the aqueous cleavage of the Si-Si bond of SiF3-SiH3 (a cluster model of silicon) by OH⁻ with N(CH3)4⁺, 3 further explicit waters, etchant at 1 mol/L, its parts already together, associative path | ωB97M-V/SMD//B3LYP-D4 (remark: this method missed its lab check) | reactant complex (RC) electronic energy relative to infinitely separated reactants -22.3 kJ mol⁻¹ | electronic energy of adduct IM1 with respect to the separated reactants -146.0 kJ mol⁻¹ | E_elec of the Si–Si cleavage transition state TS2 relative to the sum of the isolated reactant energies -63.8 kJ mol⁻¹ | electronic energy ΔE of intermediate 2 (after bond scission, with a new group bound to the centre) referenced to the free reactants -76.1 kJ mol⁻¹ | third transition-state electronic energy for 2 hydrogen transfers, referenced to infinitely separated reactants -54.7 kJ mol⁻¹ | electronic energy of the post-reaction complex with respect to the separated reactants -252.4 kJ mol⁻¹
Ni3Sn4 (C2/m), Ni3Sn4-type structure, axes b < c < a, β = 105°, in shear on (100) along [010], other stresses relaxed | DFT-r2SCAN | volume strain ε_V under 1.4% applied shear strain 0.0 % | volume strain ε_V under 3.5% applied shear strain 0.1 % | volume strain ε_V under 7% applied shear strain 0.3 % | volume strain ε_V under 10.5% applied shear strain 0.6 % | volume strain ε_V under 14% applied shear strain 1.1 % | volume strain ε_V under 17.5% applied shear strain 1.8 %
diamond cubic Si (Fd-3m), Pt on Si's site next to interstitial Li, charge +1 | DFT-r2SCAN (remark: such values missed their lab check; the ground state's spin is unsure; one k-point can split like atoms by about 0.3 eV; the frozen core may make Si's shifts 10 to 20% too large) | initial-state chemical shift of the Si 2p binding energy with respect to the defect-free host, averaged over 3 atoms located 2.2 Å from the center of the defect 0.63 eV | initial-state chemical shift of the Si 2p binding energy with respect to the defect-free host, averaged over 3 atoms located 3.1 Å from the center of the defect 0.34 eV | Si 2p binding energy shift from the defect-free crystal in the initial-state approximation, for one atom 3.6 Å from the defect centre (lower value of 2 site types at this distance) -0.38 eV | initial-state ΔE_B(Si 2p) w.r.t. perfect crystal (avg. of 3 atoms at r = 3.6 Å from defect center, higher-valued of 2 site types at this r) 0.39 eV | initial-state chemical shift of the Si 2p binding energy with respect to the defect-free host, averaged over 3 atoms located 4.0 Å from the center of the defect 0.32 eV | initial-state ΔBE(Si 2p) vs. defect-free crystal (single atom at r = 4.9 Å from defect center) 0.08 eV
interstitial H near the interface of SiO2 on relaxed Si0.25Ge0.75(001), distance to interface 2 = 2.8 Å, in a-SiO2, CN(Ge) = 1 at q = +1, CN(H) = 1 at q = -1 | TASK (remark: one site in one model; shallow levels aren't counted; the defect moves or rebonds away from this site) | q(E_F = E_VBM), Si0.25Ge0.75 0.00 e | q (E_F at Si0.25Ge0.75 CBM) -1 e
reconstructed bare monoclinic HfO2(001), one impact of a neutral 25 eV Ar atom, 0° incidence, line of flight 1.65 Å from O located 0.1 Å under the top and 1.17 Å from O located 1.7 Å under the top, surface temperature 0 K, at the frame of greatest force on the projectile | RPBE on r2SCAN geometries (remark: not checked against measurements; one trajectory, not a mean) | potential energy change ΔE_pot from the resting slab and far-off projectile 8.45 eV
monoclinic ZrO2 (P21/c), interstitial O, net spin 1 μB at charge -1 and 0 μB at charge -2 | HISS (remark: one charge is never the lowest (negative U); such values missed their lab check) | E_em for electron capture at q = -1 (vertical, if radiative) 1.55 eV | vertical photoionization energy for electron emission from charge state -2 5.26 eV
anatase-phase TiO2/SnO2 superlattice with (001) interfaces, alternating 2 and 1 cation layers, stress-free, space group I41/amd, axes of the ideal anatase cell with a ≤ b | PBEsol on r2SCAN+rVV10 geometries (remark: not checked against measurements) | average Born effective charge of Ti along the a axis 6.44 e | site-averaged b-axis Born effective charge of titanium 6.44 e | mean cc component of the Born effective charge tensor of Ti 5.16 e | average Born effective charge of Sn along the a axis 4.01 e | site-averaged b-axis Born effective charge of tin 4.01 e | mean cc component of the Born effective charge tensor of Sn 5.00 e
Si40O40N18C10H14 model of amorphous SiOCN with 11 at.% hydrogen, reaction Si-N + H2S → Si-SH + H-N of one molecule with one Si-N bond, saddle point for a typical Si–N bond (1.81 Å), Si coordinated by 2 O and 2 N, leaving N coordinated by 3 Si, angles to the bond 106° and 127° | r2SCAN+rVV10 (remark: the glass is a bond-switching model) | imaginary wavenumber ν̃‡ with the spectator glass atoms fixed 132 1/cm | r(Si_attacked–N_leaving) 2.12 angstrom | Si(attacked)–S(molecule) distance 2.70 angstrom | distance between the attacking molecule's sulfur and the transferring hydrogen 1.66 angstrom | N(leaving)–H(transferred) distance 1.19 angstrom